First-principles data

Calculations on V4CuNi3 (Fmm2) with r2SCAN (remark: doubtful: the cells may be in different spin or electronic states, so their differences needn't come from the stated change) yield an energy of mixing from VNi and VCu in the Pmma structure of 24.54 meV/atom.
Calculations on V2CuNi (C2/m) with r2SCAN (remark: doubtful: the cell and its end members may not have kept one structure) yield an energy of mixing from VNi and VCu in the Pmma structure of 23.72 meV/atom.